DFT results

According to DFT (r2SCAN), CsSnBr$_{3}$ in P$\bar{1}$ (species: Br, start: crystal) has an energy to give off solid Br of 1.32 eV per Br atom and a mass that the first step gives off as Br of 24.4 %. According to r²SCAN+rVV10, orthorhombic KFeBr4 in Pnma has an energy to give off solid Br of 0.79 eV per Br atom and a mass that the first step gives off as Br of 19.3 %. According to r²SCAN+D4, AsSBr in P21/c has an energy to give off solid Br of 0.64 eV per Br atom and a mass that the first step gives off as Br of 42.8 %. According to r²SCAN+D4, YSBr in Pmmn has an energy to give off solid Br of 2.24 eV per Br atom and a mass that the first step gives off as Br of 19.9 %. At the r²SCAN+rVV10 level, trigonal Cs$_{3}$Bi$_{2}$Br$_{9}$ shows an energy to give off solid Br of 1.20 eV per Br atom and a mass that the first step gives off as Br of 15.6 %. According to optB86b-vdW, Cs$_{2}$PdBr$_{6}$ in P$\bar{3}$m1 (remark: the crystal is unstable) has an energy to give off solid Br of 0.27 eV per Br atom. At the rev-vdW-DF2 level, Cs$_{2}$SeBr$_{6}$ in Fm$\bar{3}$m shows an energy to give off solid Br of 0.45 eV per Br atom. According to r²SCAN+rVV10, MgInBr$_{3}$ in Pnma has an energy to give off solid Br of 1.46 eV per Br atom and a mass that the first step gives off as Br of 21.1 %.